Calculated properties

When La3SnS6 [Cmc21] is calculated with r2SCAN+rVV10, the number of 5d electrons per lanthanum atom in filled states is 1.7, the number of 4f electrons per lanthanum atom in filled states is 0.2, the occupied La 4f band centre relative to EF is -2.25 eV, the number of 5s electrons per tin atom in filled states is 1.5, the occupied Sn 5s band centre relative to EF is -7.15 eV and the number of 5p electrons per tin atom in filled states is 1.8.